Calculated properties

| Crystal | Space group | System | Method | Remark | Result | measured |
|---|---|---|---|---|---|---|
| Mo3Zr2N5 | R-3m | on the lattice of Ti3Zr2N5 | revPBE | - | near-Fermi-level density of states (DOS, window half-width ≈ 0.2 eV) 0.465 states/eV per atom | - |
| CdSb4 | P21/c | - | SCAN | - | near-Fermi-level density of states (DOS, window half-width ≈ 0.2 eV) 0.079 states/eV per atom | - |
| ZrTi2NbN4 | P2/m | - | r2SCAN meta-GGA | - | near-Fermi-level density of states (DOS, window half-width ≈ 0.2 eV) 0.405 states/eV per atom | - |
| PtTaRu2 | Fm-3m | - | DFT (PBE) | - | near-Fermi-level density of states (DOS, window half-width ≈ 0.2 eV) 1.361 states/eV per atom; mean carrier speed at the Fermi energy 2.883 10⁵ m/s; free-carrier plasma energy averaged over all directions 5.002 eV; (ρλ)_avg over directions 7.747 10⁻¹⁶ Ω m² | - |
| TaWMo3P5 | P3m1 | - | MS2 | - | near-Fermi-level density of states (DOS, window half-width ≈ 0.2 eV) 0.375 states/eV per atom | - |
| 1T-HfTe2 | P-3m1 | - | rev-vdW-DF2 | - | near-Fermi-level density of states (DOS, window half-width ≈ 0.2 eV) 0.293 states/eV per atom; mean carrier speed at the Fermi energy 4.575 10⁵ m/s; Voigt–Reuss–Hill shear modulus 22.08 GPa; E_VRH 52.75 GPa; elastic constant C11 77.02 GPa; elastic constant C12 14.45 GPa | - |
| Ti3NbSi2Ge2 | Pmmm | 4 GPa | r2SCAN meta-GGA | - | near-Fermi-level density of states (DOS, window half-width ≈ 0.2 eV) 0.526 states/eV per atom | - |
| Ba2FeTaO6 | P4/mmm | - | LAK | not the ground state | near-Fermi-level density of states (DOS, window half-width ≈ 0.2 eV) 0.095 states/eV per atom; spin polarization P close to the Fermi level -57.92 %; maximum atom-resolved spin moment 4.089 Bohr magnetons | - |
| BAlNSb | Pmc21 | - | DFT (PBE) | - | near-Fermi-level density of states (DOS, window half-width ≈ 0.2 eV) 0.129 states/eV per atom | - |
| ordered W0.5Mo0.5N | P-3m1 | 8 GPa | r2SCAN meta-GGA | - | near-Fermi-level density of states (DOS, window half-width ≈ 0.2 eV) 0.414 states/eV per atom; mean carrier speed at the Fermi energy 7.791 10⁵ m/s | - |
| Ti2NbTa2C5 | R3m | - | DFT (PBEsol) | - | near-Fermi-level density of states (DOS, window half-width ≈ 0.2 eV) 0.318 states/eV per atom | - |
| ordered NiGa0.5Al0.5 | P4/mmm | (110)-plane biaxial strain: -1% | DFT (PBE) | - | near-Fermi-level density of states (DOS, window half-width ≈ 0.2 eV) 0.424 states/eV per atom; mean carrier speed at the Fermi energy 6.911 10⁵ m/s; total energy per atom referenced to zero strain 1.094 meV/atom; mean in-plane stress (negative in compression) -1.328 GPa | - |
| TiMoSSe3 | P3m1 | at the lattice parameters of WMoSSe3 | r2SCAN+rVV10 | - | near-Fermi-level density of states (DOS, window half-width ≈ 0.2 eV) 0.153 states/eV per atom | - |
| B2 AlNi | - | at the lattice parameters of AlCu | DFT (PBEsol) | - | near-Fermi-level density of states (DOS, window half-width ≈ 0.2 eV) 0.452 states/eV per atom; mean carrier speed at the Fermi energy 6.998 10⁵ m/s; maximum atom-resolved spin moment 0.000 Bohr magnetons | - |
| Ni7Pt | Fm-3m | - | LAK | - | near-Fermi-level density of states (DOS, window half-width ≈ 0.2 eV) 0.926 states/eV per atom; spin polarization P close to the Fermi level -69.64 %; maximum atom-resolved spin moment 0.951 Bohr magnetons | - |
| α-ZrSi | - | [010], [100] shear strain component = +1.12% | DFT (PBEsol) | - | near-Fermi-level density of states (DOS, window half-width ≈ 0.2 eV) 0.265 states/eV per atom; total energy per atom referenced to zero strain 1.026 meV/atom; stress in shear 1.700 GPa | - |
| YVO2Se2 | P-4m2 | at 6 GPa | SCAN | - | near-Fermi-level density of states (DOS, window half-width ≈ 0.2 eV) 0.465 states/eV per atom | - |
| Au4CuIn2Sn | Pmm2 | 16 GPa | LDA (VWN) | - | near-Fermi-level density of states (DOS, window half-width ≈ 0.2 eV) 0.303 states/eV per atom | - |
| ZnY2SnS6 | P-6m2 | - | PW91 | doubtful | near-Fermi-level density of states (DOS, window half-width ≈ 0.2 eV) 0.190 states/eV per atom | - |
| GaBAsSb | Pmm2 | -1.5% [100] uniaxial strain | DFT (PBE) | - | near-Fermi-level density of states (DOS, window half-width ≈ 0.2 eV) 0.079 states/eV per atom; total energy per atom referenced to zero strain 1.681 meV/atom; longitudinal stress in uniaxial tension (+) or compression (−) -1.558 GPa | - |
| Pt2NiSi6 | P-3m1 | - | LAK | - | near-Fermi-level density of states (DOS, window half-width ≈ 0.2 eV) 0.277 states/eV per atom | - |
| D022 VPt3 | - | -3% [110] uniaxial strain | DFT (PBEsol) | - | near-Fermi-level density of states (DOS, window half-width ≈ 0.2 eV) 0.886 states/eV per atom; mean carrier speed at the Fermi energy 3.323 10⁵ m/s; spin polarization P close to the Fermi level 24.43 %; maximum atom-resolved spin moment 0.531 Bohr magnetons; total energy per atom referenced to zero strain 17.23 meV/atom; longitudinal stress in uniaxial tension (+) or compression (−) -13.31 GPa | unstrained VPt3 (phase not stated): ordered moment 1 μB (for V, 1.7 K, atomically ordered) |
| B11 TiAu | P4/nmm | - | r2SCAN meta-GGA | - | near-Fermi-level density of states (DOS, window half-width ≈ 0.2 eV) 0.503 states/eV per atom | - |
| AuSn2Sb2 | C2/c | - | DFT (PBE) | - | near-Fermi-level density of states (DOS, window half-width ≈ 0.2 eV) 0.427 states/eV per atom | - |